First-principles data

the Mn-Fe-Co-Ni compound Mn<sub>2</sub>Fe<sub>4</sub>CoNi<sub>5</sub> (Pmm2) (+1% uniaxial strain along [010]) was studied in GGA-PBEsol, where its first-shell Co bond distance (max.) equals 2.486 angstrom and its average transverse strain equals -0.362 %.